Computed values

Compound, Space group, Case, Theory, Remark, Result
(100)-oriented Ag₂BaSiSe₂Te₂ surface, C2, 7.3 Å film, HISS, -, electron affinity χ 3.3 eV
KRb₄I₅, Immm, "neutral iodine vacancy (V(I)) (site 3 of 3), 30-atom cell", r²SCAN, -, total magnetic moment per cell 1 Bohr magnetons; largest on-site spin moment 0.026 Bohr magnetons
Ge₄SnSiN₈, R3m, -, r2SCAN+D3(BJ), doubtful: it includes the strain energy of another functional's geometry, ΔE_mix vs. R3m Ge₂SiN₄ and R3m Ge₂SnN₄ 49.97 meV/atom
(100)-oriented Al₂Fe₃B₂ surface, Cmmm, 5.8 Å film, GGA-PBEsol, "doubtful: the cells may differ in a second way, such as a distortion that only some of them made, so their differences needn't come from the stated change", height difference between the highest and lowest nuclei in the film 4.767 Å; shortest nearest-neighbor distance 1.726 Å
Zr3Ti3Ir2, R32, -, HSE, -, DOS within ~0.4 eV of E_F 0.879 states/eV per atom
AlMg₅Ca₆, C2/m, "neutral calcium vacancy (V(Ca)) (next to 1 Al, 6 Ca and 7 Mg), 24-atom cell, from the pure elements", rev-vdW-DF2, doubtful: it includes the strain energy of another functional's geometry, energy of formation 1.2 eV
AuGa5Te8, P-42m, "Bi substituting for Te (next to 1 Au and 2 Ga), 12.5% Bi", LDA, -, calculated HOMO-LUMO energy gap ΔE_HL 0.000 eV
RbCu2Br3, Cmcm, "I substituting for Br (4-fold site), 1 in 12", HSE, doubtful: two programs disagree under PBEsol, mean distance between the dopant and its 4 nearest neighbours 2.680 Å
Cu₄Ni₃Co, Cmm2, "neutral copper on the cobalt site (Cu(Co)), 32-atom cell", optPBE-vdW, -, DOS within ~0.4 eV of E_F 1.044 states/eV per atom; spin polarisation near the Fermi level -41.93 %; total magnetic moment per cell 7.787 Bohr magnetons; largest on-site spin moment 1.554 Bohr magnetons
CdPb₂O₂Cl₂, C2/m, "freestanding sheet, 2 layers", r2SCAN+rVV10, -, electron affinity χ 3.0 eV
lithium metasilicate, Cmc2₁, "neutral hydrogen interstitial (Hᵢ), 36-atom cell", GGA-PBEsol, -, maximum displacement of a host atom from its unrelaxed position 0.702 Å
Mo₄W₄V₃NbTa₄, Amm2, -, TM, doubtful: it includes the strain energy of another functional's geometry, formation enthalpy -0.1 eV/atom
D03 triiron silicide, -, -, PBEsol+DMFT, -, highest long-lived on-site d-electron moment in the paramagnetic (PM) phase 2.304 Bohr magnetons; largest unscreened (instantaneous) d-shell local moment 2.580 Bohr magnetons
γ′-Ni3Al, Pm-3m, "Pb substituting for Ni, 4.17% Pb", GGA-PBEsol, -, DOS within ~0.4 eV of E_F 0.931 states/eV per atom; spin polarisation near the Fermi level -6.89 %; total magnetic moment per cell 1.314 Bohr magnetons; largest on-site spin moment 0.103 Bohr magnetons
Au₄Pd₂Sr, I4/mmm, -, PET-OMat-S (machine-learned potential), -, lowest q = 0 optical phonon frequency ν_opt (minus sign if imaginary) 44.84 cm⁻¹
Ru4CoAl5, P4/mmm, "(110) surface, 8.3 Å film", r2SCAN+rVV10, -, electron work function 4.9 eV
cubic cadmium peroxide, Pa-3, "nitrogen substituting for oxygen (N(O)), 1 in 16", r²SCAN, -, substitutional energy 2.7 eV
In2AlN2As, P3m1, "neutral N vacancy (next to 4 In), 24-atom cell, from the pure elements", HSE, doubtful: it includes the strain energy of another functional's geometry, energy of formation 1.4 eV
HfTe, P4/nmm, "sheet, 1 layer", LDA, -, cleaving energy 0.5 J/m²
(11-20)-oriented YLaS₂ surface, R-3m, 7.9 Å film, r2SCAN+SOC, -, electron work function 2.4 eV
WMoAl10, P312, "neutral W-on-Al antisite (site 2 of 5), 36-atom cell, from the pure elements", r²SCAN, -, energy of formation 1.0 eV
AlIn₂AsSb₂, Pm, -, optB88-vdW, -, calculated HOMO-LUMO energy gap ΔE_HL 0.062 eV
SnGa₂La₅, I4/mcm, "neutral gallium on the lanthanum site (Ga(La)) (6-fold site), 32-atom cell, from the pure elements", r²SCAN, -, energy of formation 0.1 eV
La4PoTe3, Pm-3m, "neutral La vacancy (next to 2 Po and 4 Te), 32-atom cell, from the pure elements", HSE, doubtful: it includes the strain energy of another functional's geometry, energy of formation 1.3 eV